Calculated properties

- a-InGaZnO (In:Ga:Zn = 2:1:2), O atom (bonded to 3 In and 1 Ga; 2.68 Å from the defect) at an O vacancy holding one H (charge +1; as H on metal; the missing O was bonded to 2 In and 1 Ga; nearest metals In at 2.0 Å, Ga at 2.0 Å, In at 2.1 Å, Ga at 3.2 Å and Zn at 3.6 Å): LAK on r2SCAN geometries (remark: such values missed their lab check; a learned potential made the glass; includes a lasting rearrangement of the glass) quadrupole coupling C_Q of ¹⁷O 2.29 MHz
- a-InGaZnO (In:Ga:Zn = 5:1:3), O atom (of a hydroxyl; neighbours In at 2.25 Å (which has 3 O), In at 2.27 Å (6 O), In at 2.34 Å (6 O); H at 0.986 Å; 0.99 Å from the defect) at interstitial H (charge -1; as a hydroxyl; nearest metals In at 2.3 Å, Zn at 2.5 Å, In at 2.5 Å, In at 2.7 Å and Zn at 3.0 Å): r²SCAN (remark: such values missed their lab check; a learned potential made the glass; metals trap two of the electrons, and in HSE06 such forms are almost never as stable as charge +1; includes a lasting rearrangement of the glass) quadrupole coupling C_Q of ¹⁷O -4.10 MHz, field-gradient asymmetry η 0.13
- a-InGaZnO (In:Ga:Zn = 4:1:1), O atom (bonded to 2 In and 1 Ga; 2.63 Å from the defect) at an O vacancy holding two H (charge +2; as one H on metal and a hydroxyl; the missing O was bonded to 3 In; nearest metals In at 2.1 Å, In at 2.1 Å, In at 2.2 Å, In at 3.0 Å and In at 3.5 Å): LAK on r2SCAN geometries (remark: such values missed their lab check; a learned potential made the glass; the structure isn't a minimum in HSE06) quadrupole coupling C_Q of ¹⁷O 5.73 MHz
- a-Ga2O3, O atom (bonded to 3 Ga at 1.86 to 1.92 Å), pristine, quenched model 5: HSE06 on r2SCAN geometries (remark: such values missed their lab check; a learned potential made the glass) quadrupole coupling C_Q of ¹⁷O 5.79 MHz
- amorphous In-Ga-Zn oxide (In:Ga:Zn = 2:3:1), O atom (bonded to 2 Ga and 1 Zn at 1.83 to 1.91 Å), defect-free, quenched sample 6: r²SCAN (remark: such values missed their lab check; a learned potential made the glass) quadrupole coupling C_Q of ¹⁷O 5.84 MHz, field-gradient asymmetry η 0.57
- indium gallium oxide (amorphous, 1 In per 5 Ga), O atom (bonded to 3 Ga at 1.86 to 1.89 Å), pristine, quenched model 7: r²SCAN (remark: such values missed their lab check; a learned potential made the glass) quadrupole coupling C_Q of ¹⁷O 4.43 MHz, field-gradient asymmetry η 0.47
- amorphous In-Zn oxide (In:Zn = 5:1), O atom (bonded to 4 In; 3.94 Å from the defect) at interstitial H (charge -1; as a hydroxyl; nearest metals Zn at 2.4 Å, In at 2.6 Å, In at 2.6 Å, In at 2.7 Å and In at 2.9 Å): r²SCAN (remark: such values missed their lab check; a learned potential made the glass; metals trap two of the electrons, and in HSE06 such forms are almost never as stable as charge +1; includes a lasting rearrangement of the glass) quadrupole coupling C_Q of ¹⁷O 1.97 MHz, field-gradient asymmetry η 0.71
- indium gallium oxide (amorphous, 2 In per 1 Ga), O atom (bonded to 3 In; to 4 In without the defect; 2.52 Å from the defect) at interstitial H (charge -1; as H on metal; nearest metals Ga at 1.6 Å, In at 2.5 Å, In at 2.8 Å, In at 3.0 Å and Ga at 3.2 Å): LAK on r2SCAN geometries (remark: such values missed their lab check; a learned potential made the glass; usually not the lowest form at this charge) quadrupole coupling C_Q of ¹⁷O 2.53 MHz
- a-In2O3, O atom (bonded to 4 In; 3.77 Å from the defect) at an O vacancy holding two H (charge +2; as one H on metal and a hydroxyl; the missing O was bonded to 4 In; nearest metals In at 2.1 Å, In at 2.1 Å, In at 2.4 Å, In at 2.6 Å and In at 3.5 Å): r²SCAN (remark: such values missed their lab check; a learned potential made the glass) quadrupole coupling C_Q of ¹⁷O 5.19 MHz, field-gradient asymmetry η 0.62
- a-InGaZnO (In:Ga:Zn = 1:3:2), O atom (bonded to 1 In and 2 Ga; 3.05 Å from the defect) at interstitial H (charge -1; as a hydroxyl; nearest metals Ga at 2.4 Å, Ga at 2.7 Å, Ga at 2.7 Å, In at 2.7 Å and In at 2.8 Å): r²SCAN (remark: such values missed their lab check; a learned potential made the glass; metals trap two of the electrons, and in HSE06 such forms are almost never as stable as charge +1) quadrupole coupling C_Q of ¹⁷O 4.60 MHz, field-gradient asymmetry η 0.20
- gallium zinc oxide (amorphous, 1 Ga per 2 Zn), O atom (neighbours Ga at 1.88 Å (which has 5 O), Zn at 1.97 Å (4 O), Zn at 1.98 Å (3 O), Zn at 1.98 Å (3 O); 2.61 Å from the defect) at an O vacancy (charge 0; the missing O was bonded to 1 Ga and 2 Zn; nearest metals Ga at 1.5 Å, Zn at 1.5 Å, Zn at 2.1 Å, Ga at 3.2 Å and Zn at 3.4 Å): HSE06 on r2SCAN geometries (remark: such values missed their lab check; a learned potential made the glass) quadrupole coupling C_Q of ¹⁷O 3.15 MHz, field-gradient asymmetry η 0.53
- a-InGaZnO (In:Ga:Zn = 3:1:1), O atom (bonded to 2 In and 2 Ga; 3.96 Å from the defect) at interstitial H (charge -1; as a hydroxyl; nearest metals Zn at 2.6 Å, In at 2.9 Å, In at 2.9 Å, Ga at 3.0 Å and In at 3.1 Å): HSE06 on r2SCAN geometries (remark: such values missed their lab check; a learned potential made the glass; it may ionize in a larger cell; metals trap two of the electrons, and in HSE06 such forms are almost never as stable as charge +1) quadrupole coupling C_Q of ¹⁷O 1.63 MHz
- amorphous In-Ga-Zn oxide (In:Ga:Zn = 5:1:6), O atom (bonded to 1 In and 3 Zn; 2.89 Å from the defect) at interstitial H (charge -1; as a hydroxyl; nearest metals Zn at 2.4 Å, In at 2.4 Å, Zn at 2.4 Å, In at 2.5 Å and Zn at 2.9 Å): HSE06 on r2SCAN geometries (remark: such values missed their lab check; a learned potential made the glass; the structure isn't a minimum in HSE06; it may ionize in a larger cell; metals trap two of the electrons, and in HSE06 such forms are almost never as stable as charge +1) quadrupole coupling C_Q of ¹⁷O 1.54 MHz
- gallium zinc oxide (amorphous, 5 Ga per 1 Zn), O atom (bonded to 2 Ga and 1 Zn at 1.82 to 2.07 Å), pristine, quenched model 8: HSE06 on r2SCAN geometries (remark: such values missed their lab check; a learned potential made the glass; the sign means little, as η is near 1) quadrupole coupling C_Q of ¹⁷O 4.51 MHz
- a-InGaZnO (In:Ga:Zn = 1:2:1), O atom (bonded to 2 Ga and 2 Zn; 2.64 Å from the defect) at an O vacancy (charge +2; the missing O was bonded to 2 Ga and 1 Zn; nearest metals Ga at 1.9 Å, Zn at 2.3 Å, Ga at 2.6 Å, Zn at 3.2 Å and Zn at 3.2 Å): LAK on r2SCAN geometries (remark: such values missed their lab check; a learned potential made the glass) quadrupole coupling C_Q of ¹⁷O 2.43 MHz
- a-InGaZnO (In:Ga:Zn = 1:1:2), O atom (bonded to 2 In, 1 Ga and 1 Zn at 1.90 to 2.25 Å), pristine, quenched model 7: HSE06 on r2SCAN geometries (remark: such values missed their lab check; a learned potential made the glass) quadrupole coupling C_Q of ¹⁷O -2.11 MHz
- a-InGaZnO (In:Ga:Zn = 1:4:1), O atom (bonded to 1 In and 2 Ga at 1.85 to 2.19 Å), pristine, quenched model 6: HSE06 on r2SCAN geometries (remark: such values missed their lab check; a learned potential made the glass) quadrupole coupling C_Q of ¹⁷O 5.11 MHz
- a-InGaZnO (In:Ga:Zn = 3:2:1), O atom (bonded to 2 In and 2 Zn; 2.66 Å from the defect) at an O vacancy holding two H (charge 0; as two H on metals; the missing O was bonded to 2 In, 1 Ga and 1 Zn; nearest metals Zn at 1.7 Å, Ga at 2.0 Å, In at 2.8 Å, In at 2.8 Å and In at 3.2 Å): r²SCAN (remark: such values missed their lab check; a learned potential made the glass; includes a lasting rearrangement of the glass) quadrupole coupling C_Q of ¹⁷O -2.22 MHz, field-gradient asymmetry η 0.62
- a-InGaZnO (In:Ga:Zn = 1:1:4), O atom (of a hydroxyl; neighbours Zn at 1.97 Å (which has 5 O), Zn at 2.07 Å (5 O), Zn at 2.09 Å (5 O); H at 0.970 Å; 0.97 Å from the defect) at interstitial H (charge +1; as a hydroxyl; nearest metals Zn at 2.4 Å, Zn at 2.4 Å, Zn at 2.5 Å, Zn at 2.7 Å and In at 2.7 Å): HSE06 on r2SCAN geometries (remark: such values missed their lab check; a learned potential made the glass) quadrupole coupling C_Q of ¹⁷O -6.14 MHz, field-gradient asymmetry η 0.46
- indium gallium oxide (amorphous, 3 In per 1 Ga), O atom (bonded to 4 In; 3.61 Å from the defect) at interstitial H (charge +1; as a hydroxyl; nearest metals Ga at 2.5 Å, In at 2.5 Å, In at 2.6 Å, In at 2.6 Å and In at 3.1 Å): r²SCAN (remark: such values missed their lab check; a learned potential made the glass) quadrupole coupling C_Q of ¹⁷O 2.76 MHz, field-gradient asymmetry η 0.71
- amorphous InGaZnO4 (cooled at 3 K/ps), O atom (bonded to 1 In and 2 Ga; 2.96 Å from the defect) at an O vacancy (charge 0; the missing O was bonded to 1 In, 1 Ga and 1 Zn; nearest metals Zn at 1.5 Å, In at 1.6 Å, Ga at 2.6 Å, Ga at 3.3 Å and In at 3.7 Å): r²SCAN (remark: such values missed their lab check; a learned potential made the glass; the sign means little, as η is near 1) quadrupole coupling C_Q of ¹⁷O -4.32 MHz, field-gradient asymmetry η 0.91
- indium zinc oxide (amorphous, 2 In per 1 Zn), O atom (bonded to 3 In at 2.12 to 2.18 Å), pristine, quenched model 5: HSE06 on r2SCAN geometries (remark: such values missed their lab check; a learned potential made the glass) quadrupole coupling C_Q of ¹⁷O 3.20 MHz
- amorphous In-Zn oxide (In:Zn = 1:1), O atom (bonded to 1 In and 2 Zn; 2.88 Å from the defect) at an O vacancy (charge +2; the missing O was bonded to 2 In and 2 Zn; nearest metals Zn at 2.4 Å, In at 2.5 Å, Zn at 2.7 Å, In at 2.8 Å and Zn at 2.9 Å): r²SCAN (remark: such values missed their lab check; a learned potential made the glass) quadrupole coupling C_Q of ¹⁷O 3.31 MHz, field-gradient asymmetry η 0.65
- a-InGaZnO (In:Ga:Zn = 1:3:6), O atom (bonded to 1 In and 2 Zn at 1.92 to 2.07 Å), pristine, quenched model 7: r²SCAN (remark: such values missed their lab check; a learned potential made the glass) quadrupole coupling C_Q of ¹⁷O 3.86 MHz, field-gradient asymmetry η 0.57
- indium zinc oxide (amorphous, 1 In per 2 Zn), O atom (bonded to 2 In and 2 Zn; 3.55 Å from the defect) at an O vacancy holding two H (charge +2; as one H on metal and a hydroxyl; the missing O was bonded to 1 In and 3 Zn; nearest metals Zn at 1.7 Å, In at 1.9 Å, Zn at 2.2 Å, Zn at 2.7 Å and In at 3.3 Å): LAK on r2SCAN geometries (remark: such values missed their lab check; a learned potential made the glass) quadrupole coupling C_Q of ¹⁷O 2.93 MHz
- a-InGaZnO (In:Ga:Zn = 2:1:3), O atom (bonded to 3 In and 1 Zn; 2.99 Å from the defect) at interstitial H (charge +1; as a hydroxyl; nearest metals In at 2.5 Å, In at 2.7 Å, In at 2.8 Å, Zn at 2.9 Å and Zn at 3.1 Å): LAK on r2SCAN geometries (remark: such values missed their lab check; a learned potential made the glass) quadrupole coupling C_Q of ¹⁷O 3.91 MHz
- amorphous Ga-Zn oxide (Ga:Zn = 1:5), O atom (bonded to 4 Zn; 3.77 Å from the defect) at interstitial H (charge +1; as a hydroxyl; nearest metals Zn at 2.5 Å, Zn at 2.5 Å, Ga at 2.7 Å, Zn at 2.9 Å and Zn at 3.3 Å): r²SCAN (remark: such values missed their lab check; a learned potential made the glass) quadrupole coupling C_Q of ¹⁷O 1.49 MHz, field-gradient asymmetry η 0.74
- a-InGaZnO (In:Ga:Zn = 3:1:2), O atom (bonded to 4 In; 3.38 Å from the defect) at an O vacancy with one H 2.0 Å away (charge -1; as H on metal; the missing O was bonded to 3 In; the metals nearest to the vacant site are In at 1.7 Å, In at 1.7 Å, In at 2.2 Å, Ga at 3.6 Å and Ga at 3.6 Å): HSE06 on r2SCAN geometries (remark: such values missed their lab check; a learned potential made the glass; metals trap two of the electrons, and in HSE06 such forms are almost never as stable as charge +1) quadrupole coupling C_Q of ¹⁷O 3.45 MHz
- indium gallium oxide (amorphous, 1 In per 1 Ga), O atom (bonded to 2 In and 1 Ga; 2.24 Å from the defect) at an O vacancy (charge +2; the missing O was bonded to 1 In and 2 Ga; nearest metals In at 2.2 Å, Ga at 2.4 Å, Ga at 2.8 Å, In at 2.9 Å and In at 3.4 Å): r²SCAN (remark: such values missed their lab check; a learned potential made the glass; includes a lasting rearrangement of the glass) quadrupole coupling C_Q of ¹⁷O 4.35 MHz, field-gradient asymmetry η 0.53
- amorphous In-Ga oxide (In:Ga = 1:2), O atom (bonded to 2 In and 1 Ga; to 3 In and 1 Ga without the defect; 3.73 Å from the defect) at interstitial H (charge -1; as a hydroxyl; nearest metals Ga at 2.3 Å, In at 2.5 Å, In at 2.5 Å, In at 2.8 Å and Ga at 3.1 Å): HSE06 on r2SCAN geometries (remark: such values missed their lab check; a learned potential made the glass; metals trap two of the electrons, and in HSE06 such forms are almost never as stable as charge +1; includes a lasting rearrangement of the glass) quadrupole coupling C_Q of ¹⁷O 4.54 MHz
- amorphous Ga-Zn oxide (Ga:Zn = 2:1), O atom (bonded to 2 Ga and 1 Zn; 3.73 Å from the defect) at an O vacancy with one H 2.5 Å away (charge -1; as H on metal; the missing O was bonded to 2 Ga and 2 Zn; the metals nearest to the vacant site are Zn at 1.6 Å, Ga at 2.1 Å, Ga at 2.2 Å, Zn at 2.4 Å and Ga at 3.6 Å): r²SCAN (remark: such values missed their lab check; a learned potential made the glass; metals trap two of the electrons; the sign means little, as η is near 1) quadrupole coupling C_Q of ¹⁷O -4.52 MHz, field-gradient asymmetry η 0.95
- amorphous In-Ga-Zn oxide (In:Ga:Zn = 2:1:1), O atom (bonded to 3 In; 2.63 Å from the defect) at an O vacancy holding one H (charge -1; as H on metal; the missing O was bonded to 1 In, 1 Ga and 1 Zn; nearest metals Ga at 1.5 Å, In at 1.8 Å, Zn at 2.1 Å, In at 3.6 Å and In at 3.6 Å): LAK on r2SCAN geometries (remark: such values missed their lab check; a learned potential made the glass; it may ionize in a larger cell; metals trap two of the electrons, and in HSE06 such forms are almost never as stable as charge +1) quadrupole coupling C_Q of ¹⁷O 3.49 MHz